Simulation summary

| crystal | symmetry | case | theory | remark | result |
|---|---|---|---|---|---|
| isolated neutral Co–As atom pair | - | lowest electronic state found, spin-unrestricted | scalar-relativistic r²SCAN | - | twice the total spin projection (2S_z) at 0.25 Å 2; twice the total spin projection (2S_z) at 0.3 Å 2; twice the total spin projection (2S_z) at 0.35 Å 2; twice the total spin projection (2S_z) at 0.4 Å 2; twice the total spin projection (2S_z) at 0.45 Å 2; twice the total spin projection (2S_z) at 0.5 Å 2 |
| atomic I adsorbed on Ni-terminated δ-Ni2Si(100) (axes b < a < c) | - | - | detailed balance with unit sticking on optB88-vdW//rev-vdW-DF2 | the same calculation in rev-vdW-DF2 missed its lab check on binding energies | log10(k_des/s⁻¹) at 200 °C -18.1; log10(k_des/s⁻¹) at 300 °C -12.5; log10(k_des/s⁻¹) at 400 °C -8.5 |
| F on O's site in amorphous In-Ga-Zn oxide (In:Ga:Zn = 3:1:1) | - | at an O site originally bonded to Zn at 2.00 Å, Zn at 2.06 Å, In at 2.12 Å, In at 2.21 Å, Fermi level at the conduction band minimum, against ½F2 and ½O2 | HISS | a learned potential made the glass; not checked against measurements; one site in one model; in a larger cell the conduction band may take its electrons | formation energy in charge state -1 0.72 eV |
| the reaction MoO(NH)Cl2* → MoO(HCl)NCl* on Mo/N-terminated β-Mo2N(001) | - | - | harmonic transition-state theory on rev-vdW-DF2 | this method missed its lab check on barriers; a bond is so stretched that an adsorbate may be little more than its pieces | log10(k_−1/s⁻¹), reverse step, T = 300 °C 11.5 |
| SiO2/Si(001) | - | Si dangling bond (backed by three Si, a centre of the Pb family) near the interface, 1.0 Å into the Si from interface 1 | hybrid DFT (HSE06) | one site in one model; one charge is only metastable; this method failed its lab check | Fermi energy relative to the Si VBM at which charge states +1 and 0 are equally stable -0.31 eV; energy from the +1/0 defect level up to the conduction band minimum of silicon 1.44 eV; (+1/0) charge transition level above the VBM of amorphous SiO2 3.29 eV; (+1/0) charge transition level below the CBM of amorphous SiO2 4.18 eV |
| amorphous InGaZnO4 | - | Zn atom (bonded to 4 O; 3.39 Å from the defect) at an O vacancy holding one H (charge -1; as H on metal; the missing O was bonded to 2 Ga and 1 Zn; nearest metals Ga at 1.9 Å, Zn at 2.1 Å, Ga at 2.7 Å, Ga at 3.1 Å and Zn at 3.4 Å) | LAK on r²SCAN geometries | such values missed their lab check; a learned potential made the glass; it may ionize in a larger cell; metals trap two of the electrons, and in HSE06 such forms are almost never as stable as charge +1 | ⁶⁷Zn C_Q 26.6 MHz |
| amorphous 4:1:1 indium-gallium-zinc oxide | - | In atom (bonded to 4 O and 1 H; to 5 O without the defect; 2.16 Å from the defect) at an O vacancy holding two H (charge +2; as one H on metal and a hydroxyl; the missing O was bonded to 4 In; nearest metals In at 2.1 Å, In at 2.2 Å, In at 2.3 Å, In at 2.7 Å and In at 3.6 Å) | HSE06 on r²SCAN geometries | such values missed their lab check, which had only other elements; a learned potential made the glass; includes a lasting rearrangement of the glass | ¹¹⁵In NMR quadrupolar coupling parameter C_Q 275 MHz |
| zinc-blende InP | F-43m | interstitial In, charge +2, spin 1/2, about Td symmetry, nucleus: P with 5 In at 2.62 to 2.69 Å, 2.62 Å from the atom with the most spin, mean of 4 alike | hybrid DFT (HSE06) | - | site spin magnetisation (Voronoi-cell integration) 0.053 electrons; spin-up minus spin-down s occupation in the atom's PAW sphere 0.008 electrons; p-orbital spin population in the atom's PAW sphere 0.013 electrons; d-projected spin magnetization within the atom's PAW sphere 0.007 electrons |